Compound & Symmetry & Theory & Result \\
\hline
NiAs-type VTe & - & harmonic phonons (r2SCAN, with PBEsol+U's Born charges) & lowest optical phonon frequency ω_opt(Γ) in r2SCAN (< 0 if imaginary) 134 cm-1; highest q = 0 phonon frequency from the analytic part of the r2SCAN dynamical matrix 211 cm-1; lowest cell-doubling phonon frequency (r2SCAN, negative if imaginary) 82 cm-1; r2SCAN most negative phonon frequency (0 if no imaginary modes) 0 cm-1; maximum phonon frequency (r2SCAN) 224 cm-1; ⟨ωph⟩ (r2SCAN) 150 cm-1 \\
tetragonal MoTa(103) surface & P4/nmm & DFT-r2SCAN & surface energy γ 3.12 J/m^2 \\